Calculated properties

Q: What does r2SCAN meta-GGA give for CsK2InBr4 [I4/mmm] (remark: doubtful: the cell and its end members may not have kept one structure)?
A: The energy relative to the composition-weighted average of K₃InBr₄ and Cs₃InBr₄ in their I4/mmm forms is 20.79 meV atom⁻¹.